Calculated properties

Pt2PdB (Imma, no. 74)
functional: r2SCAN+SOC
remark: doubtful: it includes the strain energy of another functional's geometry
heat of formation: -0.18 eV/atom

ordered ZrTa0.5Nb0.5O4F (P2, no. 3)
functional: HSE06
heat of formation: -3.25 eV/atom